Relaxed structures from a DFT study of Pt at the coincidence interface of Cu(111) with Ta-terminated WC-type TaN(0001)

They can include metastable forms and reference structures, such as a clean host or a free molecule. Learned potentials proposed many of the starting structures, and made any amorphous part.

A periodic cell (Cu84N27Ta36), relaxed in r2SCAN with the first 30 atoms held:
147
Lattice="7.5849 4.3791 0 -7.5849 4.3791 0 0 0 25.7241" pbc="T T T"
N 2.486 1.462 21.23
N -0.05 2.927 21.23
N 5.007 2.927 21.23
N -2.579 4.377 21.23
N 2.478 4.377 21.23
N 7.535 4.377 21.23
N -0.042 5.841 21.23
N 5.015 5.841 21.23
N 2.478 7.306 21.23
Ta -0.865 1.463 22.699
Ta -3.431 2.9 22.699
Ta 1.626 2.899 22.699
Ta -5.96 4.403 22.699
Ta -0.904 4.404 22.699
Ta 4.153 4.404 22.699
Ta -3.393 5.842 22.699
Ta 1.664 5.842 22.699
Ta -0.902 7.279 22.699
Cu -1.906 1.466 25.014
Cu 0.795 1.462 24.975
Cu -5.442 3.501 25.014
Cu -0.385 3.5 25.014
Cu 4.672 3.501 25.014
Cu -2.908 3.8 25.014
Cu 2.149 3.8 25.014
Cu -4.434 5.844 25.014
Cu -1.733 5.841 24.975
Cu 0.622 5.845 25.014
Cu 3.324 5.841 24.975
Cu -0.38 8.179 25.014
Cu -0.483 0.77 1.366
Cu -4.221 2.916 1.366
Cu -1.733 2.922 1.359
Cu 0.836 2.916 1.366
Cu 3.324 2.922 1.359
Cu -5.551 5.08 1.367
Cu -3.012 5.15 1.366
Cu -0.494 5.08 1.367
Cu 2.045 5.15 1.366
Cu 4.563 5.08 1.367
Cu -1.693 7.295 1.366
Cu 0.795 7.301 1.359
Cu -2.993 2.185 3.431
Cu -0.465 2.199 3.431
Cu 2.064 2.185 3.431
Cu -6.799 4.38 3.432
Cu -4.262 4.382 3.425
Cu -1.742 4.38 3.432
Cu 0.794 4.382 3.425
Cu 3.314 4.38 3.432
Cu 5.851 4.382 3.425
Cu -2.994 6.578 3.431
Cu -0.464 6.564 3.431
Cu 2.063 6.578 3.431
Cu -1.729 1.462 5.493
Cu 0.797 1.462 5.494
Cu -5.524 3.655 5.494
Cu -3 3.652 5.494
Cu -0.467 3.655 5.494
Cu 2.057 3.652 5.494
Cu 4.59 3.655 5.494
Cu -4.257 5.841 5.493
Cu -1.731 5.841 5.494
Cu 0.799 5.841 5.493
Cu 3.326 5.841 5.494
Cu -0.472 8.031 5.494
Cu -1.73 2.925 7.548
Cu 3.327 2.924 7.548
Cu 0.798 7.304 7.548
Cu -0.462 0.729 7.559
Cu -4.264 2.923 7.56
Cu 0.792 2.923 7.559
Cu -5.517 5.119 7.56
Cu -2.99 5.108 7.559
Cu -0.461 5.119 7.56
Cu 2.066 5.108 7.559
Cu 4.596 5.119 7.56
Cu -1.736 7.302 7.559
Cu -3.007 2.231 9.624
Cu -0.491 2.164 9.623
Cu 2.05 2.232 9.625
Cu -6.747 4.376 9.624
Cu -4.257 4.384 9.632
Cu -1.69 4.376 9.624
Cu 0.799 4.384 9.632
Cu 3.366 4.376 9.624
Cu 5.856 4.384 9.632
Cu -3.019 6.543 9.623
Cu 2.037 6.543 9.623
Cu -0.478 6.611 9.624
Cu -0.382 0.583 11.704
Cu -4.433 2.927 11.702
Cu -1.732 2.924 11.744
Cu 0.624 2.926 11.703
Cu 3.325 2.925 11.744
Cu -2.91 4.962 11.704
Cu 2.147 4.962 11.704
Cu -5.432 5.262 11.705
Cu -0.375 5.261 11.704
Cu 4.681 5.261 11.704
Cu -1.904 7.305 11.702
Cu 0.797 7.304 11.744
Ta -0.903 1.484 14.017
Ta -3.392 2.922 14.016
Ta 1.665 2.922 14.016
Ta -5.958 4.359 14.016
Ta -0.902 4.359 14.016
Ta 4.155 4.359 14.016
Ta -3.432 5.863 14.017
Ta 1.625 5.863 14.016
Ta -0.864 7.301 14.016
N 2.478 1.457 15.485
N -0.042 2.922 15.485
N 5.015 2.922 15.485
N -2.578 4.386 15.485
N 2.478 4.386 15.485
N 7.535 4.386 15.485
N -0.05 5.837 15.485
N 5.007 5.837 15.485
N 2.487 7.301 15.485
Ta -0.889 1.461 16.91
Ta -3.418 2.922 16.91
Ta 1.638 2.922 16.91
Ta -5.946 4.382 16.91
Ta -0.89 4.382 16.91
Ta 4.167 4.382 16.91
Ta -3.418 5.841 16.91
Ta 1.639 5.841 16.91
Ta -0.89 7.301 16.91
N 2.481 1.462 18.358
N -0.047 2.922 18.358
N 5.01 2.922 18.358
N -2.576 4.382 18.358
N 2.481 4.381 18.358
N 7.538 4.381 18.358
N -0.047 5.841 18.358
N 5.01 5.841 18.358
N 2.481 7.301 18.358
Ta -0.89 1.462 19.805
Ta -3.418 2.922 19.805
Ta 1.639 2.922 19.805
Ta -5.946 4.381 19.805
Ta -0.89 4.381 19.805
Ta 4.167 4.381 19.805
Ta -3.419 5.841 19.805
Ta 1.638 5.841 19.805
Ta -0.89 7.301 19.805

A slab (Cu84N27PtTa36), relaxed in r2SCAN with the first 30 atoms held:
148
Lattice="7.5849 4.3791 0 -7.5849 4.3791 0 0 0 36.35" pbc="T T F"
N 2.486 1.462 13.709
N -0.051 2.927 13.709
N 5.006 2.927 13.709
N -2.579 4.377 13.709
N 2.478 4.377 13.709
N 7.534 4.377 13.709
N -0.042 5.842 13.709
N 5.014 5.842 13.709
N 2.478 7.306 13.709
Ta -0.865 1.463 15.178
Ta -3.431 2.9 15.178
Ta 1.625 2.899 15.178
Ta -5.961 4.404 15.178
Ta -0.904 4.404 15.178
Ta 4.153 4.404 15.178
Ta -3.393 5.842 15.178
Ta 1.663 5.842 15.178
Ta -0.903 7.279 15.178
Cu -1.906 1.466 17.493
Cu 0.795 1.462 17.453
Cu -5.442 3.501 17.493
Cu -0.385 3.501 17.493
Cu 4.671 3.501 17.493
Cu -2.908 3.8 17.493
Cu 2.148 3.8 17.493
Cu -4.435 5.845 17.493
Cu -1.733 5.841 17.453
Cu 0.622 5.845 17.493
Cu 3.323 5.841 17.453
Cu -0.38 8.179 17.493
Pt 2.479 7.301 4.567
Ta -0.89 1.463 6.516
Ta -3.385 2.923 6.469
Ta 1.637 2.922 6.516
Ta -5.964 4.412 6.47
Ta -0.89 4.38 6.516
Ta 4.174 4.368 6.497
Ta 1.62 5.812 6.47
Ta -3.411 5.854 6.498
Ta -0.905 7.301 6.498
N 2.481 7.301 7.942
N 2.477 1.469 7.973
N -0.048 2.922 7.979
N 5.009 2.922 7.957
N -2.569 4.382 7.973
N 2.477 4.375 7.973
N 7.533 4.388 7.973
N -0.052 5.836 7.973
N 5.016 5.841 7.973
Ta -0.891 1.462 9.393
Ta -3.42 2.922 9.382
Ta 1.638 2.922 9.393
Ta -5.946 4.38 9.382
Ta -0.891 4.382 9.393
Ta 4.165 4.383 9.386
Ta -3.42 5.84 9.386
Ta 1.639 5.843 9.382
Ta -0.888 7.301 9.386
N 2.482 1.461 10.837
N -0.048 2.922 10.844
N 5.009 2.922 10.836
N -2.578 4.381 10.837
N 2.481 4.383 10.837
N 7.538 4.38 10.837
N -0.047 5.843 10.837
N 5.007 5.842 10.837
N 2.481 7.301 10.832
Ta -0.891 1.462 12.286
Ta -3.419 2.922 12.282
Ta 1.638 2.922 12.286
Ta -5.947 4.381 12.282
Ta -0.89 4.381 12.286
Ta 4.166 4.381 12.284
Ta -3.419 5.841 12.284
Ta 1.638 5.842 12.282
Ta -0.89 7.301 12.284
Cu -0.484 0.772 19.571
Cu -4.222 2.918 19.571
Cu -1.733 2.924 19.564
Cu 0.835 2.918 19.571
Cu 3.323 2.924 19.564
Cu -5.55 5.082 19.571
Cu -0.494 5.082 19.571
Cu 4.563 5.082 19.571
Cu -3.012 5.151 19.571
Cu 2.045 5.151 19.571
Cu -1.694 7.297 19.571
Cu 0.795 7.303 19.564
Cu -2.994 2.189 21.637
Cu -0.467 2.202 21.637
Cu 2.062 2.189 21.637
Cu -6.8 4.383 21.638
Cu -4.264 4.386 21.633
Cu -1.743 4.383 21.638
Cu 0.793 4.386 21.633
Cu 3.313 4.383 21.638
Cu 5.849 4.386 21.633
Cu -2.995 6.581 21.637
Cu -0.466 6.568 21.637
Cu 2.061 6.581 21.637
Cu -1.734 1.466 23.701
Cu 0.793 1.466 23.7
Cu -5.528 3.657 23.702
Cu -3.001 3.655 23.702
Cu -0.472 3.658 23.702
Cu 2.055 3.655 23.702
Cu 4.585 3.657 23.702
Cu -4.262 5.845 23.701
Cu -1.736 5.845 23.7
Cu 0.794 5.845 23.701
Cu 3.321 5.845 23.7
Cu -0.473 8.034 23.702
Cu -0.471 0.738 25.766
Cu -4.264 2.928 25.767
Cu -1.735 2.928 25.766
Cu 0.793 2.928 25.767
Cu 3.321 2.928 25.766
Cu -5.528 5.118 25.767
Cu -2.999 5.118 25.766
Cu -0.471 5.118 25.767
Cu 2.058 5.118 25.766
Cu 4.585 5.118 25.767
Cu -1.735 7.307 25.767
Cu 0.793 7.307 25.766
Cu -2.997 2.201 27.826
Cu -0.468 2.201 27.826
Cu 2.059 2.201 27.826
Cu -6.789 4.39 27.826
Cu -4.261 4.391 27.825
Cu -1.733 4.39 27.826
Cu 0.796 4.391 27.825
Cu 3.324 4.39 27.826
Cu 5.852 4.391 27.825
Cu -2.996 6.58 27.826
Cu -0.469 6.58 27.826
Cu 2.06 6.58 27.826
Cu -1.734 1.471 29.867
Cu 0.794 1.471 29.868
Cu -5.526 3.661 29.867
Cu -2.999 3.661 29.867
Cu -0.47 3.661 29.867
Cu 2.058 3.661 29.867
Cu 4.587 3.661 29.867
Cu -1.734 5.85 29.868
Cu 3.323 5.85 29.868
Cu -4.262 5.85 29.867
Cu 0.794 5.85 29.867
Cu -0.47 8.04 29.867

A slab (Cu84N27PtTa36), relaxed in r2SCAN with the first 30 atoms held:
148
Lattice="7.5849 4.3791 0 -7.5849 4.3791 0 0 0 36.35" pbc="T T F"
N 2.486 1.462 13.709
N -0.051 2.927 13.709
N 5.006 2.927 13.709
N -2.579 4.377 13.709
N 2.478 4.377 13.709
N 7.534 4.377 13.709
N -0.042 5.842 13.709
N 5.014 5.842 13.709
N 2.478 7.306 13.709
Ta -0.865 1.463 15.178
Ta -3.431 2.9 15.178
Ta 1.625 2.899 15.178
Ta -5.961 4.404 15.178
Ta -0.904 4.404 15.178
Ta 4.153 4.404 15.178
Ta -3.393 5.842 15.178
Ta 1.663 5.842 15.178
Ta -0.903 7.279 15.178
Cu -1.906 1.466 17.493
Cu 0.795 1.462 17.453
Cu -5.442 3.501 17.493
Cu -0.385 3.501 17.493
Cu 4.671 3.501 17.493
Cu -2.908 3.8 17.493
Cu 2.148 3.8 17.493
Cu -4.435 5.845 17.493
Cu -1.733 5.841 17.453
Cu 0.622 5.845 17.493
Cu 3.323 5.841 17.453
Cu -0.38 8.179 17.493
Pt -4.261 4.38 4.566
Ta -0.892 1.46 6.519
Ta -3.389 2.87 6.452
Ta 1.63 2.936 6.505
Ta -6.007 4.382 6.451
Ta -0.875 4.381 6.504
Ta 4.169 4.382 6.519
Ta 1.63 5.828 6.504
Ta -3.389 5.893 6.451
Ta -0.892 7.303 6.519
N 2.476 1.47 7.953
N -0.046 2.926 7.975
N 5.015 2.933 7.979
N -2.568 4.382 7.953
N 2.476 4.382 7.975
N 7.525 4.382 7.979
N -0.045 5.837 7.975
N 5.015 5.831 7.979
N 2.476 7.294 7.953
Ta -0.89 1.463 9.395
Ta -3.419 2.923 9.375
Ta 1.639 2.921 9.39
Ta -5.946 4.381 9.375
Ta -0.892 4.382 9.39
Ta 4.165 4.381 9.395
Ta -3.419 5.841 9.375
Ta 1.639 5.842 9.39
Ta -0.89 7.3 9.395
N 2.482 1.46 10.83
N -0.048 2.922 10.84
N 5.008 2.92 10.838
N -2.578 4.381 10.83
N 2.48 4.381 10.84
N 7.539 4.381 10.838
N -0.047 5.841 10.84
N 5.008 5.843 10.838
N 2.482 7.303 10.83
Ta -0.891 1.462 12.287
Ta -3.419 2.923 12.281
Ta 1.638 2.922 12.285
Ta -5.946 4.381 12.281
Ta -0.891 4.381 12.285
Ta 4.166 4.381 12.287
Ta -3.419 5.841 12.281
Ta 1.638 5.842 12.285
Ta -0.89 7.301 12.287
Cu -0.482 0.771 19.571
Cu -4.22 2.916 19.571
Cu -1.731 2.923 19.564
Cu 0.837 2.916 19.571
Cu 3.325 2.923 19.564
Cu -5.548 5.081 19.572
Cu -3.01 5.15 19.571
Cu -0.492 5.081 19.572
Cu 2.047 5.15 19.571
Cu 4.565 5.081 19.572
Cu -1.692 7.296 19.571
Cu 0.797 7.302 19.564
Cu -2.991 2.186 21.637
Cu -0.463 2.2 21.637
Cu 2.066 2.187 21.637
Cu -6.796 4.381 21.638
Cu -4.26 4.383 21.633
Cu -1.74 4.381 21.638
Cu 0.797 4.383 21.633
Cu 3.317 4.38 21.638
Cu 5.853 4.383 21.633
Cu -2.992 6.579 21.637
Cu -0.462 6.566 21.637
Cu 2.065 6.579 21.637
Cu -1.729 1.463 23.701
Cu 0.798 1.463 23.701
Cu -5.523 3.654 23.703
Cu -2.996 3.652 23.702
Cu -0.467 3.654 23.703
Cu 2.061 3.652 23.702
Cu 4.59 3.654 23.703
Cu -4.257 5.842 23.701
Cu -1.731 5.842 23.701
Cu 0.799 5.842 23.701
Cu 3.326 5.842 23.701
Cu -0.468 8.031 23.702
Cu -0.464 0.734 25.767
Cu -4.257 2.924 25.767
Cu -1.729 2.924 25.767
Cu 0.799 2.924 25.767
Cu 3.328 2.924 25.767
Cu -5.521 5.114 25.767
Cu -2.993 5.113 25.767
Cu -0.465 5.114 25.767
Cu 2.064 5.114 25.767
Cu 4.592 5.114 25.767
Cu -1.729 7.303 25.767
Cu 0.8 7.303 25.767
Cu -2.99 2.196 27.827
Cu -0.461 2.196 27.827
Cu 2.067 2.196 27.827
Cu -6.782 4.385 27.826
Cu -4.254 4.386 27.826
Cu -1.725 4.385 27.826
Cu 0.803 4.386 27.826
Cu 3.331 4.385 27.826
Cu 5.859 4.386 27.826
Cu -2.989 6.575 27.827
Cu -0.461 6.575 27.827
Cu 2.067 6.575 27.827
Cu -1.726 1.466 29.868
Cu 0.803 1.465 29.868
Cu -5.518 3.655 29.867
Cu -2.99 3.655 29.867
Cu -0.462 3.655 29.867
Cu 2.066 3.655 29.867
Cu 4.595 3.655 29.867
Cu -4.254 5.845 29.868
Cu -1.726 5.844 29.868
Cu 0.802 5.845 29.868
Cu 3.331 5.844 29.868
Cu -0.462 8.034 29.867

A slab (Cu83N27PtTa36), relaxed in r2SCAN with the first 30 atoms held:
147
Lattice="7.5849 4.3791 0 -7.5849 4.3791 0 0 0 36.35" pbc="T T F"
N 2.486 1.462 13.709
N -0.051 2.927 13.709
N 5.006 2.927 13.709
N -2.579 4.377 13.709
N 2.478 4.377 13.709
N 7.534 4.377 13.709
N -0.042 5.842 13.709
N 5.014 5.842 13.709
N 2.478 7.306 13.709
Ta -0.865 1.463 15.178
Ta -3.431 2.9 15.178
Ta 1.625 2.899 15.178
Ta -5.961 4.404 15.178
Ta -0.904 4.404 15.178
Ta 4.153 4.404 15.178
Ta -3.393 5.842 15.178
Ta 1.663 5.842 15.178
Ta -0.903 7.279 15.178
Cu -1.906 1.466 17.493
Cu 0.795 1.462 17.453
Cu -5.442 3.501 17.493
Cu -0.385 3.501 17.493
Cu 4.671 3.501 17.493
Cu -2.908 3.8 17.493
Cu 2.148 3.8 17.493
Cu -4.435 5.845 17.493
Cu -1.733 5.841 17.453
Cu 0.622 5.845 17.493
Cu 3.323 5.841 17.453
Cu -0.38 8.179 17.493
Ta -0.891 1.462 6.5
Ta -3.419 2.922 6.5
Ta 1.638 2.922 6.5
Ta -5.947 4.382 6.5
Ta -0.89 4.382 6.5
Ta 4.166 4.382 6.5
Ta -3.419 5.841 6.5
Ta 1.638 5.842 6.5
Ta -0.89 7.301 6.5
N 2.481 1.462 7.971
N -0.048 2.922 7.971
N 5.009 2.922 7.971
N -2.576 4.382 7.971
N 2.481 4.382 7.971
N 7.537 4.382 7.971
N -0.048 5.842 7.971
N 5.009 5.842 7.971
N 2.481 7.301 7.971
Ta -0.89 1.462 9.386
Ta -3.419 2.922 9.386
Ta 1.638 2.922 9.386
Ta -5.947 4.382 9.386
Ta -0.89 4.382 9.386
Ta 4.166 4.382 9.386
Ta -3.419 5.841 9.386
Ta 1.638 5.841 9.386
Ta -0.89 7.301 9.386
N 2.481 1.462 10.837
N -0.048 2.922 10.837
N 5.009 2.922 10.837
N -2.576 4.382 10.837
N 2.48 4.382 10.837
N 7.537 4.382 10.837
N -0.047 5.842 10.837
N 5.009 5.842 10.837
N 2.48 7.301 10.837
Ta -0.891 1.462 12.284
Ta -3.418 2.922 12.284
Ta 1.638 2.922 12.284
Ta -5.947 4.381 12.284
Ta -0.89 4.381 12.284
Ta 4.166 4.381 12.284
Ta -3.419 5.841 12.284
Ta 1.638 5.841 12.284
Ta -0.89 7.301 12.284
Cu -0.487 0.77 19.571
Cu -4.225 2.916 19.572
Cu -1.737 2.923 19.564
Cu 0.831 2.916 19.572
Cu 3.32 2.923 19.564
Cu -5.554 5.081 19.572
Cu -3.016 5.149 19.571
Cu -0.497 5.082 19.572
Cu 2.041 5.149 19.571
Cu 4.56 5.081 19.571
Cu -1.697 7.295 19.572
Cu 0.792 7.302 19.564
Cu -2.999 2.187 21.639
Cu -0.473 2.199 21.639
Cu 2.057 2.186 21.638
Cu -6.805 4.379 21.639
Cu -4.269 4.382 21.634
Cu -1.75 4.381 21.639
Cu 0.787 4.383 21.634
Cu 3.309 4.381 21.638
Cu 5.845 4.383 21.635
Cu -3.001 6.579 21.638
Cu -0.472 6.566 21.639
Cu 2.056 6.579 21.638
Cu -1.741 1.462 23.705
Cu 0.785 1.461 23.701
Cu -5.535 3.653 23.706
Cu -3.009 3.652 23.706
Cu -0.48 3.654 23.703
Cu 2.048 3.652 23.699
Cu 4.579 3.654 23.702
Cu -4.27 5.84 23.701
Cu -1.744 5.842 23.704
Cu 0.786 5.842 23.701
Cu 3.314 5.843 23.7
Cu -0.48 8.031 23.706
Cu -0.478 0.736 25.772
Cu -4.271 2.924 25.773
Cu -1.742 2.924 25.772
Cu 0.784 2.924 25.764
Cu 3.315 2.924 25.762
Cu -5.535 5.115 25.77
Cu -3.006 5.115 25.772
Cu -0.478 5.115 25.77
Cu 2.05 5.116 25.763
Cu 4.578 5.115 25.77
Cu -1.743 7.305 25.773
Cu 0.786 7.303 25.772
Cu -3.01 2.196 27.833
Cu -0.482 2.193 27.833
Cu 2.048 2.18 27.813
Cu -6.802 4.385 27.832
Cu -4.272 4.386 27.832
Cu -1.744 4.383 27.832
Cu 0.77 4.393 27.812
Cu 3.325 4.392 27.812
Cu 5.84 4.383 27.832
Cu -3.006 6.573 27.832
Cu -0.479 6.575 27.833
Cu 2.048 6.576 27.832
Cu 0.767 1.435 29.9
Cu -1.744 1.466 29.873
Cu -5.54 3.648 29.872
Cu -3.013 3.653 29.87
Cu -0.515 3.656 29.898
Pt 2.044 3.652 29.924
Cu 4.603 3.656 29.899
Cu -4.264 5.814 29.899
Cu -1.752 5.845 29.873
Cu 0.762 5.868 29.898
Cu 3.327 5.867 29.9
Cu -0.484 8.032 29.87

A slab (Cu83N27PtTa36), relaxed in r2SCAN with the first 30 atoms held:
147
Lattice="7.5849 4.3791 0 -7.5849 4.3791 0 0 0 36.35" pbc="T T F"
N 2.486 1.462 13.709
N -0.051 2.927 13.709
N 5.006 2.927 13.709
N -2.579 4.377 13.709
N 2.478 4.377 13.709
N 7.534 4.377 13.709
N -0.042 5.842 13.709
N 5.014 5.842 13.709
N 2.478 7.306 13.709
Ta -0.865 1.463 15.178
Ta -3.431 2.9 15.178
Ta 1.625 2.899 15.178
Ta -5.961 4.404 15.178
Ta -0.904 4.404 15.178
Ta 4.153 4.404 15.178
Ta -3.393 5.842 15.178
Ta 1.663 5.842 15.178
Ta -0.903 7.279 15.178
Cu -1.906 1.466 17.493
Cu 0.795 1.462 17.453
Cu -5.442 3.501 17.493
Cu -0.385 3.501 17.493
Cu 4.671 3.501 17.493
Cu -2.908 3.8 17.493
Cu 2.148 3.8 17.493
Cu -4.435 5.845 17.493
Cu -1.733 5.841 17.453
Cu 0.622 5.845 17.493
Cu 3.323 5.841 17.453
Cu -0.38 8.179 17.493
Pt 2.481 4.382 4.567
Ta -0.89 1.461 6.516
Ta -3.412 2.935 6.498
Ta 1.62 2.893 6.47
Ta -5.948 4.382 6.516
Ta -0.905 4.382 6.498
Ta 4.2 4.382 6.47
Ta -3.411 5.828 6.498
Ta 1.621 5.871 6.47
Ta -0.89 7.302 6.516
N 2.48 4.382 7.942
N 2.477 1.456 7.973
N -0.052 2.916 7.973
N 5.016 2.922 7.973
N -2.576 4.382 7.957
N 7.537 4.382 7.979
N -0.052 5.848 7.973
N 5.016 5.842 7.973
N 2.477 7.308 7.973
Ta -0.891 1.462 9.393
Ta -3.42 2.92 9.386
Ta 1.639 2.923 9.382
Ta -5.947 4.382 9.394
Ta -0.888 4.382 9.386
Ta 4.165 4.382 9.382
Ta -3.42 5.843 9.386
Ta 1.639 5.84 9.382
Ta -0.891 7.301 9.394
N 2.482 1.464 10.837
N -0.047 2.924 10.837
N 5.007 2.922 10.837
N -2.576 4.382 10.836
N 2.48 4.381 10.832
N 7.537 4.381 10.844
N -0.046 5.84 10.837
N 5.007 5.841 10.837
N 2.481 7.3 10.837
Ta -0.891 1.462 12.286
Ta -3.418 2.922 12.284
Ta 1.638 2.923 12.282
Ta -5.946 4.381 12.286
Ta -0.89 4.381 12.284
Ta 4.166 4.381 12.282
Ta -3.419 5.841 12.284
Ta 1.638 5.841 12.282
Ta -0.89 7.301 12.286
Cu -0.481 0.769 19.571
Cu -4.219 2.916 19.57
Cu -1.731 2.922 19.563
Cu 0.838 2.915 19.571
Cu 3.326 2.922 19.564
Cu -5.547 5.08 19.572
Cu -3.008 5.149 19.57
Cu -0.49 5.08 19.572
Cu 2.047 5.149 19.572
Cu 4.565 5.08 19.573
Cu -1.691 7.294 19.57
Cu 0.798 7.302 19.563
Cu -2.99 2.185 21.636
Cu -0.462 2.198 21.637
Cu 2.068 2.186 21.64
Cu -6.794 4.38 21.637
Cu -4.257 4.383 21.633
Cu -1.737 4.378 21.637
Cu 0.8 4.381 21.635
Cu 3.318 4.378 21.64
Cu 5.855 4.38 21.632
Cu -2.989 6.577 21.637
Cu -0.458 6.564 21.637
Cu 2.067 6.578 21.637
Cu -1.729 1.459 23.698
Cu 0.8 1.463 23.702
Cu -2.992 3.649 23.7
Cu 2.064 3.65 23.71
Cu -5.52 3.656 23.699
Cu -0.462 3.65 23.704
Cu 4.592 3.651 23.704
Cu -4.253 5.841 23.704
Cu -1.724 5.838 23.696
Cu 0.804 5.84 23.703
Cu 3.328 5.84 23.702
Cu -0.465 8.029 23.7
Cu -0.463 0.733 25.762
Cu -4.255 2.925 25.762
Cu -1.724 2.918 25.762
Cu 0.807 2.923 25.777
Cu 3.331 2.923 25.777
Cu -5.516 5.12 25.766
Cu -2.984 5.113 25.762
Cu -0.453 5.108 25.766
Cu 2.069 5.109 25.777
Cu 4.591 5.108 25.767
Cu -1.723 7.297 25.762
Cu 0.808 7.303 25.762
Cu -2.986 2.19 27.813
Cu -0.448 2.197 27.823
Cu -6.776 4.384 27.812
Cu -4.252 4.385 27.812
Cu -1.718 4.382 27.812
Cu 5.861 4.384 27.812
Cu -2.994 6.576 27.823
Cu -0.457 6.569 27.812
Cu 2.071 6.562 27.823
Cu 2.071 2.216 27.862
Cu 0.828 4.371 27.862
Cu 3.316 4.37 27.861
Cu 0.793 1.442 29.834
Cu 4.623 3.65 29.833
Cu -0.483 3.65 29.833
Cu -4.237 5.822 29.835
Cu 0.795 5.864 29.834
Cu 3.345 5.863 29.834
Cu -1.725 1.461 29.861
Cu -5.514 3.655 29.861
Cu -2.987 3.652 29.867
Cu -1.719 5.84 29.862
Cu -0.458 8.031 29.867

A slab (Cu83N27PtTa36), relaxed in r2SCAN with the first 30 atoms held:
147
Lattice="7.5849 4.3791 0 -7.5849 4.3791 0 0 0 36.35" pbc="T T F"
N 2.486 1.462 13.709
N -0.051 2.927 13.709
N 5.006 2.927 13.709
N -2.579 4.377 13.709
N 2.478 4.377 13.709
N 7.534 4.377 13.709
N -0.042 5.842 13.709
N 5.014 5.842 13.709
N 2.478 7.306 13.709
Ta -0.865 1.463 15.178
Ta -3.431 2.9 15.178
Ta 1.625 2.899 15.178
Ta -5.961 4.404 15.178
Ta -0.904 4.404 15.178
Ta 4.153 4.404 15.178
Ta -3.393 5.842 15.178
Ta 1.663 5.842 15.178
Ta -0.903 7.279 15.178
Cu -1.906 1.466 17.493
Cu 0.795 1.462 17.453
Cu -5.442 3.501 17.493
Cu -0.385 3.501 17.493
Cu 4.671 3.501 17.493
Cu -2.908 3.8 17.493
Cu 2.148 3.8 17.493
Cu -4.435 5.845 17.493
Cu -1.733 5.841 17.453
Cu 0.622 5.845 17.493
Cu 3.323 5.841 17.453
Cu -0.38 8.179 17.493
Ta -0.891 1.462 6.5
Ta -3.419 2.922 6.5
Ta 1.638 2.922 6.5
Ta -5.947 4.382 6.5
Ta -0.891 4.382 6.5
Ta 4.166 4.382 6.5
Ta -3.419 5.841 6.5
Ta 1.638 5.842 6.5
Ta -0.891 7.301 6.5
N 2.481 1.462 7.971
N -0.048 2.922 7.971
N 5.009 2.922 7.971
N -2.576 4.382 7.971
N 2.48 4.382 7.971
N 7.537 4.382 7.971
N -0.048 5.842 7.971
N 5.009 5.842 7.971
N 2.48 7.301 7.971
Ta -0.891 1.462 9.386
Ta -3.419 2.922 9.386
Ta 1.638 2.922 9.386
Ta -5.947 4.382 9.386
Ta -0.89 4.382 9.386
Ta 4.166 4.382 9.386
Ta -3.419 5.841 9.386
Ta 1.638 5.841 9.386
Ta -0.89 7.301 9.386
N 2.481 1.462 10.837
N -0.048 2.922 10.837
N 5.009 2.922 10.837
N -2.576 4.382 10.837
N 2.48 4.382 10.837
N 7.537 4.382 10.837
N -0.047 5.842 10.837
N 5.009 5.842 10.837
N 2.48 7.301 10.837
Ta -0.891 1.462 12.284
Ta -3.419 2.922 12.284
Ta 1.638 2.922 12.284
Ta -5.947 4.381 12.284
Ta -0.89 4.381 12.284
Ta 4.166 4.381 12.284
Ta -3.419 5.841 12.284
Ta 1.638 5.841 12.284
Ta -0.89 7.301 12.284
Cu -0.487 0.772 19.572
Cu -4.224 2.917 19.569
Cu -1.736 2.925 19.564
Cu 0.832 2.919 19.572
Cu 3.321 2.924 19.564
Cu -5.553 5.083 19.569
Cu -0.495 5.083 19.573
Cu 2.042 5.15 19.572
Cu 4.561 5.081 19.573
Cu -3.014 5.151 19.569
Cu -1.695 7.298 19.572
Cu 0.793 7.303 19.564
Cu -2.999 2.187 21.635
Cu -0.474 2.204 21.64
Cu 2.057 2.189 21.635
Cu -6.805 4.384 21.637
Cu -4.268 4.386 21.628
Cu -1.747 4.384 21.636
Cu 0.789 4.386 21.639
Cu 3.309 4.38 21.641
Cu 5.845 4.386 21.639
Cu -2.998 6.582 21.635
Cu -0.467 6.57 21.64
Cu 2.058 6.58 21.636
Cu -1.743 1.468 23.707
Cu 0.782 1.471 23.699
Cu -5.534 3.658 23.696
Cu -3.005 3.656 23.695
Cu -0.48 3.662 23.707
Cu 2.049 3.652 23.707
Cu 4.581 3.654 23.708
Cu -4.267 5.848 23.694
Cu -1.735 5.85 23.699
Cu 0.793 5.847 23.707
Cu 3.316 5.84 23.7
Cu -0.475 8.039 23.707
Cu -4.268 2.907 25.742
Cu -5.553 5.132 25.741
Cu -2.984 5.131 25.741
Cu -0.482 0.744 25.774
Cu -1.739 2.929 25.773
Cu 0.782 2.935 25.774
Cu 3.317 2.931 25.773
Cu -0.469 5.124 25.774
Cu 2.053 5.112 25.774
Cu 4.581 5.112 25.774
Cu -1.734 7.314 25.774
Cu 0.787 7.309 25.774
Cu -2.985 2.165 27.846
Cu -0.478 2.202 27.844
Cu 2.03 2.238 27.846
Cu -6.84 4.391 27.846
Cu -1.699 4.391 27.845
Cu 0.787 4.392 27.845
Cu 3.315 4.389 27.843
Cu 5.844 4.391 27.845
Cu 2.03 6.544 27.846
Cu -2.984 6.617 27.845
Cu -0.476 6.581 27.844
Pt -4.27 4.391 27.853
Cu -1.735 1.467 29.902
Cu 0.779 1.474 29.9
Cu -5.571 3.641 29.936
Cu -2.974 3.64 29.936
Cu -0.471 3.655 29.901
Cu 2.049 3.67 29.901
Cu 4.576 3.671 29.901
Cu 0.775 5.846 29.902
Cu 3.312 5.844 29.9
Cu -4.273 5.891 29.936
Cu -1.739 5.853 29.9
Cu -0.489 8.034 29.902
